Task: estimate the r2SCAN result for Ni_In substitutional defect at a 90° Shockley partial with In core in InP in F$\bar{4}$3m (Burgers vector 1/6⟨112⟩, line along ⟨110⟩, glide plane (111), core structure: glide set, with the double-period reconstruction, one defect per 16.7 Å of line).
Answer: nearest-neighbor distance of Ni at the dislocation core, charge state +2 2.20 Å, Loewdin partial charge of the nickel atom at the dislocation core, for overall defect charge +2 0.64 e, Hirshfeld-projected atomic moment of nickel at the dislocation core for defect charge +2 0.73 μ_B, distance r from the core center, most stable site, charge state +2 1.2 Å and excess Voronoi volume of its most stable site in the clean dislocation core, for charge state +2 4.5 %

Q: What does LAK ΔSCF on r²SCAN geometries give for a Mo atom (bonded to 1 H at 1.89 Å and 8 Mo at 2.62 to 3.19 Å; bonded to the added H; in the electrode's outer plane) at H on O's site (1.0 Å outside the electrode's outer plane) in a stack of Mo(110)/amorphous Al$_{2}$O$_{3}$/Mo(110) with an excess of 6.2 O atoms nm⁻² (remark: atoms' shifts narrowly missed their lab check; one small model of the interface; the stack has a lower, rebuilt form)?
A: The defect-induced shift in the Mo 3d binding energy of the same atom is -0.10 eV.

Task: estimate the RPBE result for Cu diffusing along the Σ11 (332)[1$\bar{1}$0] STGB of fcc Al (remark: the same calculation in r2SCAN missed its lab check).
Answer: total activation energy for diffusion along [1$\bar{1}$0] 0.52 eV and total activation energy for diffusion along [11$\bar{3}$] 1.21 eV

Q: What does PBEsol on HSE06 geometries give for Ge on Al's site next to Li on Al's site in wurtzite AlN in P63mc (charge +1, spin 1, about C1 symmetry, nucleus: Al with 4 N at 1.87 to 1.89 Å, 1.89 Å from the atom with the most spin, mean of 2 alike) (remark: the ground state is unsure; the isotropic part lacks core polarization)?
A: The isotropic component of the aluminum-27 hyperfine interaction is -9.82 MHz and the ²⁷Al dipolar hyperfine coupling b (A$_{∥}$ = a$_{iso}$ + 2b) is 0.49 MHz.

Q: What does PBEsol ΔSCF on r²SCAN+rVV10 geometries give for a surface O atom (bonded to 2 La, and to Ta of the adsorbate; 0.2 Å below the adsorbate-free surface's top heavy atom) beside the adsorbed product of the step O-Ta(NtBu)(NEt2)2* + H2O → O-Ta(NtBu)(NEt2)(OH)* + HNEt2 (earlier: Ta(NtBu)(NEt2)3 binds at O-H and loses NEt2 as HNEt2) on hydroxylated hexagonal La$_{2}$O$_{3}$(0001) surface at a coverage of 10.0 OH nm⁻² (adsorbate coverage of 0.83 per nm²) (remark: its lab check passed, but had no case like this; one of several forms of this termination; the surface is metastable, as it has a lower form; the product may have lower forms; a little less sure, as it converged slowly)?
A: The O 1s core-level binding energy (CLBE, from the surface's pre-adsorption vacuum level, aligned to one measured peak) is 533.17 eV.

Task: estimate the r2SCAN result for an In atom (bonded to 5 O; to 6 O without the defect; 3.40 Å from the defect) at interstitial H (charge -1; as H on metal; nearest metals In at 1.8 Å, In at 2.6 Å, In at 2.9 Å, In at 3.0 Å and In at 3.1 Å) in amorphous In-Ga-Zn-O (In:Ga:Zn = 10:1:1) (remark: not checked against measurements; a learned potential made the glass; the structure isn't a minimum in HSE06; usually not the lowest form at this charge; without the cell's charged background, about 0.2 eV higher per unit of positive charge; with the core hole its sign may differ).
Answer: In 1s XPS binding energy shift (initial-state approximation) referenced to the mean of all In sites in the defect-free film 0.33 eV and initial-state In 1s core-level binding energy shift relative to the same atom in the defect-free structure -0.07 eV

Q: What does LAK on r²SCAN geometries give for an O atom (bonded to 2 Ga and 1 Zn; 3.77 Å from the defect) at an O vacancy (charge +2; the missing O was bonded to 2 Ga and 1 Zn; nearest metals Ga at 1.9 Å, Ga at 2.0 Å, Zn at 2.0 Å, Zn at 3.2 Å and Ga at 3.3 Å) in amorphous Ga-Zn-O with Ga:Zn = 2:1 (remark: such values missed their lab check; a learned potential made the glass; includes a lasting rearrangement of the glass)?
A: The oxygen-17 quadrupolar coupling C_Q is 4.56 MHz.

Task: estimate the r2SCAN result for an added Au atom in a-SiO$_{2}$ (charge state -1, E$_{F}$ at midgap, averaged over the lowest-energy site of each cell) (remark: not checked against measurements; a learned potential made the glass).
Answer: formation energy in the Au-rich limit (bulk Au reference) 3.81 eV and insertion energy relative to an isolated Au atom 0.39 eV

Q: What does HSE06 give for a Be–vacancy defect pair (Be$_{C}$–V$_{C}$) in C in Fd$\bar{3}$m (spin-polarized, total moment 0 μB at charge state 0 and 1 μB at charge state -1)?
A: The E(0/-) - E$_{VBM}$ is 1.97 eV and the E$_{CBM}$ - E(0/-) is 3.32 eV.

Q: What does r²SCAN-D4/SMD//B3LYP-D4 give for Al-As bond breaking by OH⁻(aq) in AlAs modeled as an Al(OH)$_{2}$(H$_{2}$O)-AsH$_{2}$ cluster (hydrolysis in 1 M etchant with 3 extra explicit solvent waters) (remark: this method missed its lab check; the metal has fewer neighbors than in many solids, so may react far more easily than its film; the metal may hold too few waters; ωB97M-V's barriers on metals are below measured ones)?
A: The Gibbs energy of activation at 25 °C taken as the largest increase from the reactants or any preceding minimum is 20.5 kJ/mol and the log10(k$_{Eyring}$/s⁻¹) per bond at 25 °C with 1 mol/L etchant is 9.2.

Task: estimate the harmonic transition-state theory on r²SCAN+rVV10//rev-vdW-DF2 result for the elementary step Al(CH$_{3}$)$_{2}$Cl* → Al(CH$_{3}$)$_{2}$* + Cl* on IrAl(110) (Al/Ir termination, PF$_{3}$ precoverage 2.9 nm⁻²) (cell cross-section 1.02 nm^2) (remark: the same calculation in rev-vdW-DF2 missed its lab check on clean surfaces' barriers; a bond is so stretched that an adsorbate may be little more than its pieces; it may split as it lands; no saddle was found on the path; may be too fast, as any rise to the separated fragments isn't counted).
Answer: log10 of the forward rate coefficient in s⁻¹ at 200 °C 8.6, log10 of the forward rate coefficient in s⁻¹ at 300 °C 9.5 and log10 of the forward rate coefficient in s⁻¹ at 400 °C 10.2

Task: estimate the PBEsol ΔSCF on r²SCAN+rVV10 geometries result for a surface Co atom (bonded to 9 Co, and to C and O of the adsorbate; 0.1 Å above the adsorbate-free surface's top heavy atom) beside the adsorbed product of the step OMe* → H2C=O* + H* (earlier: OMe is adsorbed alone) on bare Co(0001) (coverage 1.19 per nm²) (remark: the product may have lower forms; about the mean of a spin-split line).
Answer: Co 2p3/2 binding energy shift relative to the substrate peak -0.03 eV

Q: What does HSE06 give for near-interfacial O_i defect in an a-ZrO$_{2}$/a-Al$_{2}$O$_{3}$ stack (2.7 Å into amorphous Al$_{2}$O$_{3}$ from interface 1, bonded to 1 Al + 1 O at charge +2 and to 2 Al + 1 Zr at charge -2) (remark: one site in one model; its depth differs with its charge)?
A: The net magnetic moment (spin only) in charge state -2 is 0.00 μ_B, the d$_{min}$ of the O atom (bond to Al, q = -2) is 1.872 Å and the IAO atomic charge of O for the defect in charge state -2 is -0.88 e.

Task: estimate the r²SCAN+rVV10 result for a C atom (bonded to 3 H and N; one of 2 alike) of intact adsorbed SiMe3(NMe2) on amorphous Ta2O5 with 4.7 OH per nm² (coverage 0.79 per nm²) (remark: one small patch, and a learned potential made the glass; the surface is metastable, as it has a lower form; at best metastable, as a reacted form is lower).
Answer: min. C-H bond distance 1.09 Å, longest C–H bond length 1.10 Å, bonded C–N distance 1.49 Å and height above the topmost non-hydrogen atom of the adsorbate-free surface -1.8 Å

Task: estimate the r2SCAN result for a regular C-C bond with added F near the SiO$_{2}$/4H-SiC interface (polar faces, model 4) (4H-SiC(0001) Si-face/SiO$_{2}$, interface no. 1, 1.1 Å on the semiconductor side) (remark: one site in one model; a metastable level in HSE06; the passivant doesn't stay bonded at the defect; the defect moves or rebonds away from this site; its depth differs with its charge; the same calculation in HSE06 missed its lab check).
Answer: thermodynamic charge-state transition energy (0/-1) measured from the valence band top of 4H-SiC 0.51 eV

Q: What does optB88-vdW//rev-vdW-DF2 give for the elementary step Ru(cyclo[CCHCHCHCH])* → Ru* + cyclo[CCHCHCHCH]* over RuAl(110) with mixed Al/Ru termination (remark: this method puts whole depositions too far uphill; an adsorbate's ring lies on the surface, and has nearly left its metal)?
A: The ΔE$_{rxn}$ (species adsorbed separately) is 0.97 eV.

Q: What does HSE06-D3(BJ)//r²SCAN+rVV10 give for a neutral S atom on As's site in clean AlAs (110) (periodic surface cell, 1.36 nm²) (remark: r2SCAN+rVV10 missed its lab check; its electronic state is in doubt; may include the trapping of the dopant's carrier)?
A: The E$_{seg}$ (layer 6 → top layer), negative if favorable is -0.91 eV, the E$_{seg}$(6→2), negative = favourable is -0.13 eV, the E(layer 3) − E(layer 6) is -0.31 eV and the energy change on moving the atom from the sixth to the fourth layer is -0.25 eV.

Task: estimate the optB88-vdW//rev-vdW-DF2 result for the reaction Ru(cymene)(chd)* → Ru(chd)* + cymene* on Ru(0001) precovered with 5.0 O per nm² (1.59 nm² cell, chd: 1,3-cyclohexadiene, cymene: p-cymene) (remark: the same calculation in rev-vdW-DF2 missed its lab check on clean surfaces' barriers; the clean surface's value is doubtful; DFT didn't follow the whole path).
Answer: change in transition-state energy from the clean surface, with both energies relative to the gas 0.24 eV

Task: estimate the HISS result for an O vacancy with added N near the interface of amorphous SiO2 on amorphous InGaZnO4 (3.1 Å into the amorphous InGaZnO4 from interface 2) (remark: one site in one model; a metastable level in HSE06; includes a wider rearrangement of the stack; the same calculation in HSE06 missed its lab check).
Answer: thermodynamic charge-state transition energy (+3/+2) measured from the valence band top of amorphous InGaZnO$_{4}$ 1.99 eV

Q: What does RPBE//r²SCAN+rVV10 give for the etch step (*Ge)GeHF2 → *GeF + GeHF(g) (GeHF leaving) on (111) surface of germanium with every outermost atom terminated by a single hydrogen atom (supercell cross-section 1.25 nm²) (remark: r2SCAN+rVV10 missed its lab check on desorption)?
A: The reaction energy (products separated) is 1.27 eV.

Task: estimate the PBEsol on rescaled r²SCAN geometries result for a free-standing [001] NW (diameter 1.51 nm) of TiSi$_{2}$ in Cmcm (45 atoms per unit cell, composition Ti$_{15}$Si$_{30}$, T = 300 K, transport along the wire axis) (remark: not checked against measurements).
Answer: ballistic conductance 5.86 G₀, ballistic conductance normalised to cross-sectional area 0.257 ×10¹⁵ S/m², ratio of ballistic conductance per cross-sectional area to that of the bulk 0.670, bulk-normalized conductivity (CRTA, same τ as bulk) 0.308 and percentage of ballistic conductance carried by majority-spin electrons 50 %

Task: estimate the RPBE//rev-vdW-DF2 result for the reaction SiCl$_{4}$* → SiCl$_{3}$* + Cl* on Si-terminated CoSi$_{2}$(111) precovered with 3.4 (Cp) per nm² (cell cross-section 1.49 nm^2) (remark: the barrier may be too high, as the path starts above the reactants' lowest state; the surface itself rearranges; the layer rearranges into a higher form than its reference, and a lower one may exist; the search may have missed a lower arrangement of the layer; the barrier may be too low, as DFT didn't follow the whole path; the reactant is unbound in this method, so this means little).
Answer: energy barrier for the surface reaction from the adsorbed initial state 2.04 eV

Task: estimate the r2SCAN result for a Hf–O defect pair (Hf$_{In}$–O$_{i}$) in bixbyite In$_{2}$O$_{3}$ in Ia$\bar{3}$ (charge -1, C1 symmetry, local vibrational mode: the 3rd highest of 5, mostly of atoms other than the defect's O) (remark: its lab check passed, but had no case like this; may lie within the host's longitudinal optical band).
Answer: harmonic wavenumber 664 cm⁻¹, harmonic vibrational frequency (80-site supercell, single k-point) 687 cm⁻¹ and harmonic vibrational frequency with ¹⁸O substituted for ¹⁶O at the defect O atom 660 cm⁻¹

Q: What does r²SCAN ΔSCF on r²SCAN+rVV10 geometries give for an O atom (bonded to C and Hf; O-C 1.41 Å, O-Hf 1.99 Å; one of 2 alike) of intact adsorbed Hf(OiPr)4 on amorphous Al$_{2}$O$_{3}$ with 7.2 OH groups/nm² (adsorbate coverage of 0.45 per nm²) (remark: its lab check passed, but had no case like this; one small patch, and a learned potential made the glass; the surface is metastable, as it has a lower form)?
A: The O 1s core-level binding energy (CLBE, from the surface's pre-adsorption vacuum level, aligned to one measured peak) is 535.27 eV, the O 1s binding energy shift relative to the substrate peak is -0.76 eV, the initial-state contribution to the O 1s core-level shift relative to the substrate peak is -0.61 eV and the screening component of the substrate-referenced oxygen 1s binding-energy shift is -0.15 eV.